Relaxed structures from a DFT study of Ti(N(CH3)2)Cl2 adsorbed on Si/Ti-terminated Ti5Si3(0001)

They can include metastable forms and reference structures, such as a clean host or a free molecule. Learned potentials proposed many of the starting structures, and made any amorphous part.

A slab (C2Cl2H6NSi36Ti55, net moment 2.2 μB), relaxed in rev-vdW-DF2 with the first 48 atoms held:
102
Lattice="12.894 0 0 -6.447 11.1665 0 0 0 25" pbc="T T F"
Si 6.447 0.807 6
Si 2.525 1.458 6
Si 10.369 1.458 6
Ti 0 1.858 6
Ti 4.838 2.793 6
Ti 8.056 2.793 6
Si 0 4.529 6
Si 3.922 5.18 6
Si 8.972 5.18 6
Ti 6.447 5.58 6
Ti -1.609 6.515 6
Ti 1.609 6.515 6
Si 6.447 8.251 6
Si -2.525 8.902 6
Si 2.525 8.902 6
Ti 0 9.303 6
Ti -4.838 10.237 6
Ti 4.838 10.237 6
Ti 4.298 0 7.276
Ti 8.596 0 7.276
Ti -2.149 3.722 7.276
Ti 2.149 3.722 7.276
Ti -4.298 7.444 7.276
Ti 4.298 7.444 7.276
Ti 1.609 0.929 8.552
Ti 11.285 0.929 8.552
Ti 6.447 1.864 8.552
Si 3.922 2.264 8.552
Si 8.972 2.264 8.552
Si 0 2.915 8.552
Ti 4.838 4.651 8.552
Ti 8.056 4.651 8.552
Ti 0 5.586 8.552
Si -2.525 5.987 8.552
Si 2.525 5.987 8.552
Si 6.447 6.637 8.552
Ti -1.609 8.373 8.552
Ti 1.609 8.373 8.552
Ti 6.447 9.308 8.552
Si -3.922 9.709 8.552
Si 3.922 9.709 8.552
Si 0 10.36 8.552
Ti 4.298 0 9.829
Ti 8.596 0 9.829
Ti -2.149 3.722 9.829
Ti 2.149 3.722 9.829
Ti -4.298 7.444 9.829
Ti 4.298 7.444 9.829
Ti 0.006 1.808 11.047
Ti 4.881 2.823 11.042
Ti 1.558 6.54 11.041
Si 6.451 0.778 11.085
Si 10.341 1.471 11.084
Ti 8.041 2.805 11.073
Si 8.997 5.198 11.086
Ti 6.451 5.547 11.083
Ti -1.59 6.537 11.084
Si 6.45 8.215 11.094
Si -2.558 8.92 11.091
Si 2.549 8.92 11.08
Ti -0.003 9.284 11.071
Ti -4.87 10.249 11.079
Ti 4.856 10.245 11.073
Si 2.57 1.466 11.164
Si -0.015 4.488 11.167
Si 3.892 5.213 11.16
Ti 2.152 3.72 12.431
Ti 8.596 -0.001 12.535
Ti 10.703 3.731 12.528
Ti -4.293 7.44 12.543
Ti 4.313 7.477 12.527
Ti -2.124 11.14 12.528
Ti 11.303 0.89 13.436
Ti 6.46 1.894 13.445
Ti 1.564 8.369 13.426
Si 3.963 2.281 13.5
Si -0.005 2.874 13.49
Ti 8.052 4.642 13.467
Si 2.489 6.009 13.498
Ti -1.59 8.374 13.461
Ti 6.44 9.325 13.468
Ti 1.661 0.965 13.717
Si 8.954 2.269 13.677
Ti 4.776 4.686 13.71
Si -2.496 6.006 13.689
Si 6.448 6.61 13.667
Si -3.945 9.724 13.662
Si 3.933 9.72 13.68
Si 0.007 10.342 13.683
Ti 0.011 5.509 13.759
Ti 2.039 3.787 15.089
N 0.482 5.014 15.799
H -0.972 3.457 15.993
Cl 1.883 1.582 16.093
Cl 4.118 4.561 16.083
H 1.782 6.67 16.177
C -0.566 4.297 16.57
C 0.933 6.15 16.64
H -1.399 4.982 16.808
H 0.11 6.875 16.784
H -0.155 3.913 17.521
H 1.246 5.793 17.639

A slab (C2Cl2H6NSi36Ti55, net moment 1.5 μB), relaxed in rev-vdW-DF2 with the first 48 atoms held:
102
Lattice="12.894 0 0 -6.447 11.1665 0 0 0 25" pbc="T T F"
Si 6.447 0.807 6
Si 2.525 1.458 6
Si 10.369 1.458 6
Ti 0 1.858 6
Ti 4.838 2.793 6
Ti 8.056 2.793 6
Si 0 4.529 6
Si 3.922 5.18 6
Si 8.972 5.18 6
Ti 6.447 5.58 6
Ti -1.609 6.515 6
Ti 1.609 6.515 6
Si 6.447 8.251 6
Si -2.525 8.902 6
Si 2.525 8.902 6
Ti 0 9.303 6
Ti -4.838 10.237 6
Ti 4.838 10.237 6
Ti 4.298 0 7.276
Ti 8.596 0 7.276
Ti -2.149 3.722 7.276
Ti 2.149 3.722 7.276
Ti -4.298 7.444 7.276
Ti 4.298 7.444 7.276
Ti 1.609 0.929 8.552
Ti 11.285 0.929 8.552
Ti 6.447 1.864 8.552
Si 3.922 2.264 8.552
Si 8.972 2.264 8.552
Si 0 2.915 8.552
Ti 4.838 4.651 8.552
Ti 8.056 4.651 8.552
Ti 0 5.586 8.552
Si -2.525 5.987 8.552
Si 2.525 5.987 8.552
Si 6.447 6.637 8.552
Ti -1.609 8.373 8.552
Ti 1.609 8.373 8.552
Ti 6.447 9.308 8.552
Si -3.922 9.709 8.552
Si 3.922 9.709 8.552
Si 0 10.36 8.552
Ti 4.298 0 9.829
Ti 8.596 0 9.829
Ti -2.149 3.722 9.829
Ti 2.149 3.722 9.829
Ti -4.298 7.444 9.829
Ti 4.298 7.444 9.829
Ti 0.005 1.806 11.045
Ti 4.885 2.826 11.038
Ti 1.564 6.536 11.046
Si 6.452 0.779 11.078
Si 10.343 1.468 11.087
Ti 8.041 2.805 11.07
Si 9.004 5.198 11.087
Ti 6.458 5.551 11.079
Ti -1.582 6.539 11.079
Si 6.45 8.217 11.091
Si -2.556 8.916 11.088
Si 2.55 8.921 11.083
Ti -0.003 9.284 11.074
Ti -4.868 10.247 11.08
Ti 4.858 10.244 11.074
Si 2.57 1.466 11.17
Si -0.019 4.489 11.156
Si 3.895 5.216 11.176
Ti 2.132 3.731 12.419
Ti 8.591 0.002 12.536
Ti 10.711 3.715 12.53
Ti -4.29 7.439 12.541
Ti 4.319 7.486 12.529
Ti -2.121 11.127 12.521
Ti 11.301 0.905 13.45
Ti 6.452 1.897 13.428
Ti 1.566 8.373 13.434
Si 3.927 2.273 13.465
Si -0.006 2.865 13.511
Ti 8.071 4.655 13.468
Si 2.506 6.014 13.497
Ti -1.591 8.375 13.464
Ti 6.443 9.335 13.464
Ti 1.661 0.954 13.715
Si 8.945 2.272 13.679
Ti 0.025 5.512 13.723
Si -2.485 6 13.669
Si 6.447 6.622 13.657
Si -3.942 9.718 13.668
Si 3.933 9.726 13.684
Si 0.008 10.345 13.689
Ti 4.782 4.657 13.756
Ti 2.301 3.753 15.065
H 6.032 3.774 15.158
N 4.093 4.546 15.793
Cl 1.951 1.581 16.088
C 5.304 3.809 16.084
Cl 0.453 4.992 16.091
H 5.131 2.753 16.339
H 3.103 6.352 16.302
H 4.866 6.406 16.529
C 3.972 5.766 16.627
H 5.922 4.301 16.851
H 3.838 5.489 17.686

A slab (C2Cl2H6NSi36Ti55, net moment 3 μB), relaxed in rev-vdW-DF2 with the first 48 atoms held:
102
Lattice="12.894 0 0 -6.447 11.1665 0 0 0 25" pbc="T T F"
Si 6.447 0.807 6
Si 2.525 1.458 6
Si 10.369 1.458 6
Ti 0 1.858 6
Ti 4.838 2.793 6
Ti 8.056 2.793 6
Si 0 4.529 6
Si 3.922 5.18 6
Si 8.972 5.18 6
Ti 6.447 5.58 6
Ti -1.609 6.515 6
Ti 1.609 6.515 6
Si 6.447 8.251 6
Si -2.525 8.902 6
Si 2.525 8.902 6
Ti 0 9.303 6
Ti -4.838 10.237 6
Ti 4.838 10.237 6
Ti 4.298 0 7.276
Ti 8.596 0 7.276
Ti -2.149 3.722 7.276
Ti 2.149 3.722 7.276
Ti -4.298 7.444 7.276
Ti 4.298 7.444 7.276
Ti 1.609 0.929 8.552
Ti 11.285 0.929 8.552
Ti 6.447 1.864 8.552
Si 3.922 2.264 8.552
Si 8.972 2.264 8.552
Si 0 2.915 8.552
Ti 4.838 4.651 8.552
Ti 8.056 4.651 8.552
Ti 0 5.586 8.552
Si -2.525 5.987 8.552
Si 2.525 5.987 8.552
Si 6.447 6.637 8.552
Ti -1.609 8.373 8.552
Ti 1.609 8.373 8.552
Ti 6.447 9.308 8.552
Si -3.922 9.709 8.552
Si 3.922 9.709 8.552
Si 0 10.36 8.552
Ti 4.298 0 9.829
Ti 8.596 0 9.829
Ti -2.149 3.722 9.829
Ti 2.149 3.722 9.829
Ti -4.298 7.444 9.829
Ti 4.298 7.444 9.829
Ti 0.004 1.806 11.045
Ti 4.885 2.826 11.039
Ti 1.564 6.536 11.047
Si 6.452 0.779 11.077
Si 10.342 1.468 11.086
Ti 8.041 2.805 11.069
Si 9.004 5.198 11.087
Ti 6.457 5.551 11.079
Ti -1.583 6.539 11.081
Si 6.45 8.216 11.091
Si -2.556 8.916 11.087
Si 2.549 8.921 11.082
Ti -0.003 9.284 11.075
Ti -4.868 10.247 11.079
Ti 4.858 10.244 11.074
Si 2.57 1.466 11.17
Si -0.019 4.489 11.156
Si 3.895 5.216 11.177
Ti 2.133 3.731 12.42
Ti 8.59 0.001 12.536
Ti 10.71 3.716 12.53
Ti -4.289 7.438 12.542
Ti 4.317 7.486 12.53
Ti -2.12 11.127 12.521
Ti 11.298 0.907 13.449
Ti 6.452 1.898 13.427
Ti 1.572 8.376 13.435
Si 3.928 2.273 13.466
Si -0.006 2.863 13.51
Ti 8.069 4.654 13.467
Si 2.504 6.015 13.5
Ti -1.595 8.377 13.464
Ti 6.442 9.334 13.463
Ti 1.663 0.954 13.715
Si 8.945 2.271 13.678
Ti 0.024 5.505 13.725
Si -2.483 6.002 13.672
Si 6.447 6.623 13.656
Si -3.943 9.717 13.668
Si 3.935 9.727 13.685
Si 0.007 10.341 13.693
Ti 4.782 4.657 13.758
Ti 2.304 3.751 15.066
H 6.034 3.78 15.155
N 4.092 4.545 15.797
Cl 1.948 1.579 16.088
C 5.307 3.814 16.083
Cl 0.454 4.99 16.092
H 5.14 2.757 16.341
H 3.089 6.34 16.32
H 4.854 6.412 16.526
C 3.968 5.763 16.633
H 5.925 4.31 16.848
H 3.848 5.483 17.693
